Computed values

With HSE06, we obtain for a silicon-site vacancy in Cu₂CdSiSe₃S in Cm, monoclinic a (2-/3-) CTL above the VBM of 1.26 eV and a (2-/3-) CTL below the CBM of 0.41 eV.

Calculations on filled skutterudite EuOs₄Sb₁₂ with r²SCAN+rVV10 yield an Os-site Vzz of 13.6 ×10²¹ V/m², an EFG asymmetry parameter η at the Os site of 0.00, an absolute value of eQV_zz/h at the osmium nucleus of 283 MHz and a maximum osmium nuclear quadrupole resonance (NQR) frequency of 141 MHz.

With r²SCAN, we obtain for scandium cobalt telluride (Sc₁₂Co₆Te) in Im-3, cubic a mean spins by Hirshfeld partitioning (Co) of 0.53 μB.

Calculations on a complex of aluminum at a substitutional site and gallium at a substitutional site in alpha-Ge with r²SCAN yield a (-/2-) CTL above the VBM of 0.15 eV.

Calculations on the 197Au Mössbauer parameters of Ca-Au-Al-Sn compound Ca₃AuAl₃Sn₂ in P-62m, hexagonal with r²SCAN yield an electric quadrupole splitting at the gold nucleus of -0.11 mm/s, an Au-site Vzz of -1.04 ×10²¹ V/m² and an EFG asymmetry parameter η at the Au site of 0.00.

With HSE06, we obtain for a random alloy of Zn0.5Cu0.5WO4 in P2/c (remark: The cell didn't keep the structure that is given, since it was strained by 5%, so its values are those of a distorted form) a calculated band-gap energy of 3.43 eV.

With r²SCAN, we obtain for ScRu2SiC in Cmcm a ΔE_hull of 49 meV per atom.

Calculations on p-type carriers in ordered Ba₁.₅Sr₀.₅MgSi₂O₇ in Cm, monoclinic with r²SCAN + spin-orbit coupling (remark: The holes are so heavy that they may hop rather than move in bands, which the calculation assumes) yield a largest ratio of power factor to scattering time at 900 K of 12 ×10¹⁰ W/(m K² s).

With r²SCAN, we obtain for rubidium iridium fluoride (Rb₃IrF₇) in Cm, monoclinic a magnitude of the Ir spin magnetic moment with spin-orbit coupling of 0.08 μ_B and a net spin moment with SOC of 0.16 μB per formula unit.

Calculations on the 193Ir Mössbauer spectrum of IrB in P-6m2 with r²SCAN yield an electric quadrupole splitting at the iridium nucleus of -3.31 mm/s, an Ir-site Vzz of -21.5 ×10²¹ V/m² and an EFG asymmetry parameter η at the Ir site of 0.00.

Calculations on the P4mm BaTiO₃ (110)/P-4m2 Ga₂AsP (100) [zincblende (110)] interface with r²SCAN+rVV10 with HSE06 band edges yield a valence band offset (BaTiO₃ relative to Ga₂AsP) of -3.16 eV and a conduction band offset (BaTiO₃ relative to Ga₂AsP) of -1.64 eV.

With HSE06, we obtain for yttrium rhodium oxide (Y₂Rh₂O₇) in Fd-3m, cubic a calculated band-gap energy of 0.82 eV.

Calculations on Ca2EuI6 in C2/m with r²SCAN+U yield a ΘCW of 2.7 K.

With r²SCAN + spin-orbit coupling, we obtain for Ta6Cr5Ru in Immm an orbital moment μL of Ru for b-axis magnetisation of 0.009 μ_B and a μ_orb of Ru (spins ∥ a) of 0.009 μ_B.

With r²SCAN, we obtain for gamma-Ca2SiO4 in Pnma a directionally averaged linear thermal expansion coefficient αL at 1000 K of 10.0 ×10⁻⁶ K⁻¹ and a directionally averaged linear thermal expansion coefficient αL at 1300 K of 10.1 ×10⁻⁶ K⁻¹.

Calculations on HfWCr in Imma with r²SCAN (remark: The state that began with all its spins parallel has lost its moments, and lies 11 meV per spin above this order in r2SCAN, which is far less than parallel spins do in the model. So its spins don't follow the model, and none of these values can be relied on) yield a mean spins by Hirshfeld partitioning (Cr) of 1.12 μB.